DFT results

compound  space group  theory  remark  result
Ti₃NbRu₃Co  P4mm, #99  DFT-LDA  doubtful  lowest optical phonon at the zone centre (negative if imaginary) 70.42 cm⁻¹
Mg2PbSe2Te  Cmc21  WC  -  hole mass (harmonic mean over directions) 1.385 m_e